formula	symmetry	system	method	result
BaSrIr₂O₆	P3m1, trigonal	-	SevenNet-l3i5 (machine-learned potential)	formation energy -1.57 eV atom⁻¹
CO₂ (carbon dioxide)	P4₂/mnm, tetragonal	at p = 1.5 GPa	r2SCAN+D3(BJ)	lowest optical phonon frequency at Γ (imaginary shown as negative) 124.3 1/cm